Calculated properties

Q: What does PBEsol on HSE06 geometries give for interstitial H (charge +1; 1.9 Å into the 4H-SiC from the interface; nearest its centre are H at 0.0 Å, N at 1.0 Å and Si at 2.0 Å) in a stack of nitrided SiO2 on the (11-20) face of 4H-SiC (remark: atoms' shifts narrowly missed their lab check; one small model of the interface)?
A: The defect-induced initial-state ΔE_B(Si 2p) for one atom at a distance of 2.4 Å from the defect center is 0.58 eV, the defect-induced initial-state ΔE_B(Si 2p) for one atom at a distance of 2.5 Å from the defect center is 0.58 eV, the defect-induced initial-state ΔE_B(Si 2p) for one atom at a distance of 2.6 Å from the defect center is 0.59 eV, the defect-induced initial-state ΔE_B(O 1s) for one atom at a distance of 3.0 Å from the defect center is 0.88 eV, the defect-induced initial-state ΔE_B(O 1s) for one atom at a distance of 3.1 Å from the defect center is 0.86 eV and the initial-state contribution to the defect-induced N 1s binding-energy shift ΔE_B, averaged over 2 atoms at a distance of 3.2 Å from the defect center is 0.68 eV.

Task: estimate the PBEsol on HSE06 geometries result for a Si dangling bond (backed by two Ge and one Si) with added S (charge -1; 0.2 Å into the Si0.75Ge0.25 from the Si0.75Ge0.25/SiO2 interface at the channel's lower face; nearest its centre are S at 1.1 Å, Si at 1.1 Å and Si at 2.5 Å) in a stack of HfO2/SiO2 on Si0.75Ge0.25(001) pseudomorphically strained to Si (remark: atoms' shifts narrowly missed their lab check; one small model of the interface; the alloy is an ordered stand-in).
Answer: defect-induced initial-state ΔE_B(Si 2p) for one atom at a distance of 1.1 Å from the defect center 0.39 eV, defect-induced initial-state ΔE_B(Si 2p) for one atom at a distance of 2.5 Å from the defect center -0.37 eV, defect-induced initial-state ΔE_B(Ge 2p) for one atom at a distance of 2.6 Å from the defect center -0.02 eV, defect-induced initial-state ΔE_B(Ge 2p) for one atom at a distance of 2.7 Å from the defect center -0.01 eV, defect-induced initial-state ΔE_B(O 1s) for one atom at a distance of 3.1 Å from the defect center -0.01 eV and defect-induced initial-state ΔE_B(Si 2p) for one atom at a distance of 3.2 Å from the defect center 0.12 eV

Task: estimate the PBEsol on HSE06 geometries result for interstitial H (charge 0; spin moment 1 μB; 0.3 Å into the Si from the interface; nearest its centre are H at 0.0 Å, N at 1.0 Å and Si at 2.3 Å) in a stack of Si3N4 on Si(001) (remark: atoms' shifts narrowly missed their lab check; one small model of the interface; the H stays a proton, with its electrons on the stack's own atoms).
Answer: defect-induced initial-state ΔE_B(Si 2p) for one atom at a distance of 2.9 Å from the defect center 0.15 eV, initial-state Si 2p core-electron binding energy shift (ΔCEBE) induced by the defect on one atom lying 3.0 Å from its centre, the 3rd of 3 classes at that radius from highest to lowest value -0.61 eV, initial-state Si 2p BE shift due to the defect for the atom with the 2nd highest of 3 distinct values 3.0 Å from its center 0.00 eV, initial-state Si 2p core-electron binding energy shift (ΔCEBE) induced by the defect on one atom lying 3.0 Å from its centre, the highest in value of 3 classes at that radius 0.08 eV, defect-induced initial-state ΔE_B(N 1s) for one atom at a distance of 3.1 Å from the defect center -0.07 eV and defect-induced initial-state ΔE_B(Si 2p) for one atom at a distance of 3.2 Å from the defect center 0.01 eV

Task: estimate the PBEsol on HSE06 geometries result for interstitial H (charge +1; 7.0 Å into the Si from the interface; nearest its centre are H at 0.0 Å, Si at 1.6 Å and Si at 1.6 Å) in a stack of Si(001)–SiO2 interface (remark: atoms' shifts narrowly missed their lab check; one small model of the interface).
Answer: initial-state contribution to the defect-induced Si 2p binding-energy shift ΔE_B, averaged over 2 atoms at a distance of 1.6 Å from the defect center 0.94 eV, initial-state contribution to the defect-induced Si 2p binding-energy shift ΔE_B, averaged over 3 atoms at a distance of 3.0 Å from the defect center 0.38 eV, initial-state contribution to the defect-induced Si 2p binding-energy shift ΔE_B, averaged over 2 atoms at a distance of 3.1 Å from the defect center 0.39 eV, defect-induced initial-state ΔE_B(Si 2p) for one atom at a distance of 3.2 Å from the defect center 0.39 eV, initial-state contribution to the defect-induced Si 2p binding-energy shift ΔE_B, averaged over 4 atoms at a distance of 3.8 Å from the defect center 0.33 eV and initial-state contribution to the defect-induced Si 2p binding-energy shift ΔE_B, averaged over 2 atoms at a distance of 4.0 Å from the defect center 0.33 eV